Calculated properties

monoclinic Ba2PbZr3O9 in C2, (100)-plane biaxial strain: +3.6%, cell clamped out of plane by r2SCAN meta-GGA -> mean distance to the nearest neighbour 2.200 Å, shortest distance from Zr to its first shell of neighbours 2.046 Å, longest distance from Zr to its first shell of neighbours 2.311 Å
orthorhombic Cs3NbO2S2 in Imm2, with the lattice vectors of Cs3VO2S2 by DFT (PBEsol) -> mean distance to the nearest neighbour 2.408 Å, mean distance from the Nb site to its 2 nearest neighbours 1.786 Å
hcp nickel, +2.25% shear deformation between [0001] and [1-100] by r2SCAN meta-GGA -> mean distance to the nearest neighbour 2.446 Å, shortest distance from Ni to its first shell of neighbours 2.446 Å, longest distance from Ni to its first shell of neighbours 2.507 Å
monoclinic Ti3ZrRu4 in C2/m, with the lattice vectors of Hf3ZrRu4 by r2SCAN meta-GGA -> mean distance to the nearest neighbour 2.745 Å, mean distance from the Ti site to its 8 nearest neighbours 2.794 Å
tetragonal V5Cr3 in P4/mmm, uniaxial strain ∥ [110]: +2%, transverse dimensions constant by r2SCAN meta-GGA -> mean distance to the nearest neighbour 2.491 Å, shortest distance from V to its first shell of neighbours 2.478 Å, longest distance from V to its first shell of neighbours 3.019 Å
trigonal VTaSiC3 in P3m1, uniaxial strain ∥ [1-100]: +1%, transverse dimensions constant by r2SCAN meta-GGA -> mean distance to the nearest neighbour 1.949 Å, shortest distance from Si to its first shell of neighbours 1.921 Å, longest distance from Si to its first shell of neighbours 1.942 Å
monoclinic Pt4S3Se3Te2 in Cm, +5.4% shear deformation between [100] and [010] by r²SCAN+D3(BJ) -> mean distance to the nearest neighbour 2.485 Å, shortest distance from Te to its first shell of neighbours 2.633 Å, longest distance from Te to its first shell of neighbours 2.667 Å
orthorhombic Mo3RuIrPt in Amm2, uniaxial strain ∥ [001]: +2.4%, transverse dimensions constant by r2SCAN meta-GGA -> mean distance to the nearest neighbour 2.743 Å, shortest distance from Pt to its first shell of neighbours 2.760 Å, longest distance from Pt to its first shell of neighbours 2.907 Å
tetragonal CoNi2Si2 in I4/mmm, with the lattice vectors of WNi2Si2 by r2SCAN meta-GGA -> mean distance to the nearest neighbour 2.337 Å, mean distance from the Co site to its 8 nearest neighbours 2.689 Å
tetragonal Ag5F4I in I4/m, (001)-plane biaxial strain: +2.25%, cell clamped out of plane by HSE06 hybrid DFT -> mean distance to the nearest neighbour 2.383 Å, shortest distance from I to its first shell of neighbours 2.748 Å, longest distance from I to its first shell of neighbours 2.869 Å
bcc sulfur hexafluoride, P = 6 GPa by HSE06+D3 -> mean distance to the nearest neighbour 1.552 Å, shortest distance from F to its first shell of neighbours 1.552 Å, longest distance from F to its first shell of neighbours 1.552 Å
monoclinic HfPt2Se3Te3 in Cm, with the lattice vectors of VPt2Se3Te3 by rev-vdW-DF2 -> mean distance to the nearest neighbour 2.602 Å, mean distance from the Hf site to its 6 nearest neighbours 2.793 Å
monoclinic Sr2CuSb2O8 in C2/m, with the lattice vectors of Sr2CuP2O8 by r2SCAN meta-GGA -> mean distance to the nearest neighbour 1.922 Å, mean distance from the Sb site to its 4 nearest neighbours 1.858 Å
trigonal Mg3Pb3Se2Te4 in P3m1, with the lattice vectors of Mg3Cd3Se2Te4 by DFT (PBEsol) -> mean distance to the nearest neighbour 2.742 Å, mean distance from the Pb site to its 4 nearest neighbours 2.961 Å
rhombohedral Ti2Si5C7 in R3m, (0001)-plane biaxial strain: -2.25%, cell clamped out of plane by r2SCAN meta-GGA -> mean distance to the nearest neighbour 1.881 Å, shortest distance from Ti to its first shell of neighbours 1.951 Å, longest distance from Ti to its first shell of neighbours 2.068 Å
rhombohedral PAt3 in R-3, under biaxial strain of +0.75% in the (0001) plane by rev-vdW-DF2 (remark: doubtful: the cell may not be fully relaxed) -> mean distance to the nearest neighbour 2.766 Å, shortest distance from P to its first shell of neighbours 2.766 Å, longest distance from P to its first shell of neighbours 3.081 Å